First-principles data

| Crystal | Space group | System | Theory | Result | expt. |
|---|---|---|---|---|---|
| lanthanum tungsten oxide (La2WO5) | Cm, monoclinic | - | r²SCAN | crystal density 7.12 g/cm^3; energy above the convex hull of competing phases 133 meV/atom; atomization energy per atom 6.85 eV per atom | - |
| zinc indium tin oxide (ZnIn2SnO6) | Pcca, orthorhombic | - | r²SCAN+rVV10 | crystal density 6.89 g/cm^3; energy above the convex hull of competing phases 27 meV/atom; atomization energy per atom 4.60 eV per atom | - |
| Co-Ni-Ir compound Co4NiIr5 | Amm2, orthorhombic | - | r²SCAN | crystal density 16.20 g/cm^3; energy above the convex hull of competing phases 14 meV/atom; atomization energy per atom 5.91 eV per atom; N(EF) 0.67 per eV per atom | - |
| V-Pd-Cu compound VPd2Cu | Pmmm, orthorhombic | - | r²SCAN | crystal density 9.83 g/cm^3; energy above the convex hull of competing phases 6 meV/atom; atomization energy per atom 4.42 eV per atom; N(EF) 0.55 per eV per atom | - |
| α-Co2Si | - | - | r²SCAN | crystal density 7.74 g/cm^3; energy above the convex hull of competing phases 4 meV/atom; atomization energy per atom 5.02 eV per atom; N(EF) 0.47 per eV per atom | density 7.28 g/cm³ (273 K) |
| SrMgIn2O5 | Pbam | - | r²SCAN | crystal density 6.00 g/cm^3; energy above the convex hull of competing phases 89 meV/atom; atomization energy per atom 4.82 eV per atom | - |
| CsInPo2 | I4/mcm, tetragonal | - | r²SCAN+rVV10 | crystal density 6.73 g/cm^3; atomization energy per atom 2.83 eV per atom | - |
| AlHfVO6 | C2 | - | r²SCAN | crystal density 5.70 g/cm^3; energy above the convex hull of competing phases 49 meV/atom; atomization energy per atom 6.64 eV per atom | - |
| lithium tantalum oxide (LiTaO3) | Pnma, orthorhombic | - | r²SCAN | crystal density 7.72 g/cm^3; energy above the convex hull of competing phases 111 meV/atom; atomization energy per atom 6.45 eV per atom | LiTaO3 (R3c): density 7.4564 g/cm³ (single crystal) |
| barium copper indium sulfide (Ba2CuInS4) | C222, orthorhombic | - | r²SCAN | crystal density 4.90 g/cm^3; energy above the convex hull of competing phases 116 meV/atom; atomization energy per atom 4.21 eV per atom | - |
| CrIrSi2 | P21/c | - | r²SCAN | crystal density 9.23 g/cm^3; energy above the convex hull of competing phases 102 meV/atom; atomization energy per atom 5.43 eV per atom; N(EF) 0.31 per eV per atom | - |
| iron vanadium oxide (Fe10V9O30) | P1, triclinic | - | r²SCAN+U | crystal density 4.94 g/cm^3; energy above the convex hull of competing phases 36 meV/atom | - |
| CaCuZnMnSe4 | Cm, monoclinic | - | r²SCAN | crystal density 4.84 g/cm^3; energy above the convex hull of competing phases 28 meV/atom; atomization energy per atom 3.65 eV per atom; N(EF) 0.16 per eV per atom | - |
| potassium zinc silicide (K2ZnSi) | Cmcm, orthorhombic | - | r²SCAN | crystal density 2.34 g/cm^3; energy above the convex hull of competing phases 0 meV/atom; atomization energy per atom 2.06 eV per atom | - |
| Sr4SiSe2 | C2/m | no spin | r²SCAN | crystal density 3.69 g/cm^3; atomization energy per atom 3.86 eV per atom; N(EF) 0.042 per eV per atom | - |
| copper iridium oxide (CuIrO3) | P-1, triclinic | - | r²SCAN | crystal density 9.64 g/cm^3; energy above the convex hull of competing phases 61 meV/atom; atomization energy per atom 4.73 eV per atom; N(EF) 0.35 per eV per atom | - |
| IrI2Br2 | P-1, triclinic | - | r²SCAN+rVV10 | crystal density 6.27 g/cm^3; energy above the convex hull of competing phases 14 meV/atom; atomization energy per atom 2.94 eV per atom | - |
| K4Mg2OsNbO6F6 | I4/mmm, tetragonal | - | r²SCAN+rVV10 | crystal density 4.65 g/cm^3; energy above the convex hull of competing phases 60 meV/atom; atomization energy per atom 5.09 eV per atom | - |
| scandium niobium vanadium nitride (Sc2Nb3VN6) | P63/mcm, hexagonal | - | GGA-PBEsol | crystal density 6.78 g/cm^3; N(EF) 0.15 per eV per atom | - |
| manganese vanadium sulfide (Mn2VS4) | P4122, tetragonal | - | r²SCAN+rVV10 | crystal density 3.70 g/cm^3; energy above the convex hull of competing phases 28 meV/atom; atomization energy per atom 4.52 eV per atom; N(EF) 0.40 per eV per atom | - |
| Y2TiO3(O2)2 | Cmc21, orthorhombic | - | r²SCAN+rVV10 | crystal density 4.61 g/cm^3; energy above the convex hull of competing phases 204 meV/atom; atomization energy per atom 6.20 eV per atom | - |
| cobalt indium aluminum oxide (Co2InAlO6) | Pna21, orthorhombic | - | r²SCAN+U | crystal density 5.95 g/cm^3 | - |
| Hf-V-Zn compound HfVZn2 | Fm-3m, cubic | - | r²SCAN | crystal density 9.30 g/cm^3; energy above the convex hull of competing phases 128 meV/atom; atomization energy per atom 3.58 eV per atom; N(EF) 0.75 per eV per atom | - |
| Nb-Tc-Bi compound Nb6TcBi | Pm-3, cubic | - | r²SCAN | crystal density 9.85 g/cm^3; atomization energy per atom 5.95 eV per atom; N(EF) 0.584 per eV per atom | - |
| manganese germanide (Mn3Ge) | Pm-3n, cubic | - | r²SCAN | crystal density 7.03 g/cm^3; energy above the convex hull of competing phases 74 meV/atom; atomization energy per atom 3.47 eV per atom; N(EF) 0.58 per eV per atom | - |
| YTiBO5 | P-1, triclinic | non-spin-polarized | r²SCAN | crystal density 4.58 g/cm^3; atomization energy per atom 6.93 eV per atom | - |
| K10LaSi3O12(NO3) | R3, rhombohedral | - | r²SCAN | crystal density 2.85 g/cm^3; energy above the convex hull of competing phases 27 meV/atom; atomization energy per atom 4.68 eV per atom | - |
| TaNF2 | Pbca, orthorhombic | - | r²SCAN+rVV10 | crystal density 8.22 g/cm^3; energy above the convex hull of competing phases 6 meV/atom; atomization energy per atom 6.34 eV per atom | - |
| Co-Rh-Bi compound CoRhBi | P4/nmm, tetragonal | - | r²SCAN+rVV10 | crystal density 11.77 g/cm^3; atomization energy per atom 4.31 eV per atom; N(EF) 0.751 per eV per atom | - |
| lithium yttrium vanadium oxide (LiYVO4) | Pnma, orthorhombic | - | r²SCAN+U | crystal density 3.91 g/cm^3; energy above the convex hull of competing phases 91 meV/atom | - |
| Tl2Sn2TaO5 | P2/c | - | r²SCAN | crystal density 8.71 g/cm^3; energy above the convex hull of competing phases 45 meV/atom; atomization energy per atom 5.04 eV per atom; N(EF) 0.11 per eV per atom | - |
| Tl6Ba6Hf4IrTa7O36 | P-3m1 | - | r²SCAN | crystal density 9.67 g/cm^3; atomization energy per atom 6.47 eV per atom | - |